DFT results

According to r2SCAN, ruthenium solute at the Σ5 (210)[001] coincidence-site-lattice symmetric tilt boundary in bcc molybdenum (most open Mo substitutional site, solute coverage 1/0.89 nm⁻²) (remark: this method missed its lab check) has an E_seg vs. substitutional solute in bulk Mo (E_seg < 0: segregation favored) of -0.44 eV.